Computed values

Crystal  Space group  Theory  Result
monoclinic Co(IO$_{3}$)$_{2}$  P2$_{1}$  r²SCAN  electron effective mass 4.80 m_e
monoclinic MgMn$_{2}$O$_{4}$  Cc  r2SCAN+U  largest spin moment within a sphere 3.94 μB; best other order less best altermagnet -16 meV per magnetic atom
tetragonal Tl$_{2}$CdI$_{2}$Cl$_{2}$  I4/mmm  r2SCAN+rVV10 shifted to the HSE06 gap  refractive index at 589 nm (across c) 2.27; refractive index at 589 nm (along c) 2.35
hexagonal ordered Nb$_{2}$In$_{0.5}$Ga$_{0.5}$B  P$\bar{6}$m2  r²SCAN  reflectance (450 nm) 49 %; reflectance (550 nm) 45 %; reflectance (633 nm) 46 %; reflectance (650 nm) 46 %
tetragonal Mg$_{12}$In$_{3}$Bi  P4/mmm  r²SCAN  interband ε2 (3 eV) 7.6; interband ε2 (5 eV) 1.5
monoclinic Rb$_{2}$Cr$_{3}$MoF$_{12}$  C2/m  r2SCAN+U  mean Bader basin volume (Rb) 29.9 Å³; mean Bader basin volume (Cr) 9.3 Å³; mean Bader basin volume (Mo) 13.1 Å³; mean Bader basin volume (F) 15.4 Å³
tetragonal LaRhN  P4$_{2}$/mmc  r²SCAN  elastic constant (C11) 311 GPa; elastic constant (C12) 113 GPa; elastic constant (C13) 74.9 GPa; elastic constant (C33) 183 GPa; elastic constant (C44) 33.1 GPa; elastic constant (C66) 22.1 GPa
trigonal LaGaTeO$_{6}$  P$\bar{3}$1c  r²SCAN  electron density of states mass 0.60 m_e; effective density of conduction states at 300 K 1.2e+19 per cm³; distance to the next conduction band 0.43 eV; hole mass 4.1 m_e; hole density of states mass 11 m_e; effective density of valence states at 300 K 9.5e+20 per cm³